O₄SZn (I4̄, tetragonal)
functional: DFT-r2SCAN
bulk modulus K: 19 GPa

BaSn3Te4 (Cmmm)
functional: r2SCAN+rVV10
bulk modulus K: 42 GPa

ordered Hf₀.₅Ti₁.₅Cu (P4mm, tetragonal)
functional: DFT-r2SCAN
bulk modulus K: 131 GPa

Ge₃S₁₂Sm₄ (R3c, rhombohedral)
functional: DFT-r2SCAN
bulk modulus K: 57 GPa

BRh₃Si (P2₁/m, monoclinic)
functional: DFT-r2SCAN
bulk modulus K: 238 GPa

Au₂CoSc₈ (C2/m, monoclinic)
functional: DFT-r2SCAN
bulk modulus K: 76 GPa

NaPrTe₂ (Fd3̄m, cubic)
functional: r2SCAN+rVV10
bulk modulus K: 33 GPa

YZn₄Zr (Pmmm, orthorhombic)
functional: DFT-r2SCAN
bulk modulus K: 92 GPa